First-principles data

According to dielectric-dependent r²SCAN hybrid on r²SCAN geometries, lithium interstitial at the Ga-core 30-degree Shockley partial in GaP (F-43m, cubic) (Burgers vector 1/6⟨112⟩, line along ⟨110⟩, glide plane (111), core structure: glide set, with its core atoms paired along the line, one defect per 15.4 Å of line) (remark: the same calculation in r2SCAN missed its lab check in Si; includes the potential of a charged line, which depends on the cell) has a binding energy to the dislocation (positive if they attract, charge +1) of 0.78 eV.
At the r2SCAN level, Zr_Si at the 30° Shockley partial in Si (Fd-3m, cubic) (Burgers vector 1/6⟨112⟩, line along ⟨110⟩, glide plane (111), core structure: glide set, with its core atoms paired along the line, one defect per 15.4 Å of line) (remark: this method missed its lab check) shows a binding energy to the dislocation (positive if they attract, charge 0) of 1.14 eV.
At the HSE06 on r²SCAN geometries level, C-site P impurity at the Lomer edge dislocation with Si core in SiC (F-43m, cubic) (Burgers vector 1/2⟨110⟩, line along ⟨110⟩, glide plane (001), core structure: 5/7 ring, one defect per 12.3 Å of line) (remark: the same calculation in r2SCAN missed its lab check in Si; the crystal between the cell's cores is strongly sheared) shows a binding energy to the dislocation (positive if they attract, Fermi level 0.34 eV above the valence band) of 3.17 eV and a binding energy to the dislocation (positive if they attract, Fermi level 2.18 eV above the valence band) of 3.17 eV.
According to HSE06 on r²SCAN geometries, H substituting for N at an a-type threading edge dislocation (TED) in AlN (P6₃mc, hexagonal) (Burgers vector 1/3⟨11-20⟩, line along [0001], glide plane (1-100), core structure: 4 ring, one defect per 10.0 Å of line) (remark: the same calculation in r2SCAN missed its lab check in Si; the clean core has a lower form, which was corrected for; the core shifts or is rebuilt, so it depends on the defects' spacing) has a binding energy to the dislocation (positive if they attract, Fermi level at mid-gap, charge 0 at the core and +2 in the bulk) of 3.36 eV, a binding energy to the dislocation (positive if they attract, charge +2) of 3.28 eV, a binding energy to the dislocation (positive if they attract, charge 0) of 4.07 eV, a binding energy to the dislocation (positive if they attract, charge -1) of 5.74 eV and a binding energy to the dislocation (positive if they attract, charge -2) of 7.30 eV.
According to HSE06 on r²SCAN geometries, Au_Ga at the As core of the vacancy-type Frank partial in GaAs (F-43m, cubic) (b = 1/3⟨111⟩, ξ = ⟨110⟩, SF plane (111), best core geometry from the search, supercell length 16.0 Å per defect along the line) (remark: the same calculation in r2SCAN missed its lab check in Si; the clean core has a lower form, which was corrected for; the core shifts or is rebuilt, so it depends on the defects' spacing) has a binding energy to the dislocation (positive if they attract, Fermi level at mid-gap, charge 0 at the core and -1 in the bulk) of 2.01 eV, a binding energy to the dislocation (positive if they attract, charge +1) of 2.56 eV, a binding energy to the dislocation (positive if they attract, charge 0) of 2.33 eV and a binding energy to the dislocation (positive if they attract, charge -2) of 1.10 eV.
At the dielectric-dependent r²SCAN hybrid on r²SCAN geometries level, the P vacancy at the In core of the perfect 60° dislocation in InP (F-43m) (Burgers vector 1/2⟨110⟩, line along ⟨110⟩, glide plane (111), core structure: glide set, with a 5/7 ring and a single period, one defect per 16.7 Å of line) (remark: the same calculation in r2SCAN missed its lab check in Si; includes the potential of a charged line, which depends on the cell) shows a binding energy to the dislocation (positive if they attract, charge +1) of 1.02 eV.
At the HSE06 on r²SCAN geometries level, Te_Ge at the 30° Shockley partial in Ge (Fd-3m, cubic) (Burgers vector 1/6⟨112⟩, line along ⟨110⟩, glide plane (111), core structure: glide set, with its core atoms paired along the line, one defect per 16.1 Å of line) (remark: the same calculation in r2SCAN missed its lab check in Si; an electronic state is unsure) shows a binding energy to the dislocation (positive if they attract, Fermi level 0.11 eV above the valence band) of 0.35 eV and a binding energy to the dislocation (positive if they attract, Fermi level 0.61 eV above the valence band) of 1.19 eV.
At the r2SCAN level, Li substituting for Ga at an a-type threading edge dislocation (TED) in GaN (P6₃mc, hexagonal) (Burgers vector 1/3⟨11-20⟩, line along [0001], glide plane (1-100), core structure: 5/7 ring, one defect per 10.4 Å of line) (remark: this method missed its lab check in Si) shows a binding energy to the dislocation (positive if they attract, Fermi level 51% of the way up the gap, charge 0 at the core and -2 in the bulk) of 2.54 eV, a binding energy to the dislocation (positive if they attract, charge 0) of 3.99 eV and a binding energy to the dislocation (positive if they attract, charge -2) of 0.97 eV.
According to r2SCAN, Cu_Al at the Sb core of the 30° Shockley partial dislocation in AlSb (F-43m, cubic) (Burgers vector 1/6⟨112⟩, line along ⟨110⟩, glide plane (111), core structure: glide set, with its core atoms paired along the line, one defect per 17.5 Å of line) (remark: this method missed its lab check in Si; includes the potential of a charged line, which depends on the cell) has a binding energy to the dislocation (positive if they attract, charge -2) of 0.59 eV and a binding energy to the dislocation (positive if they attract, charge -1) of 0.72 eV.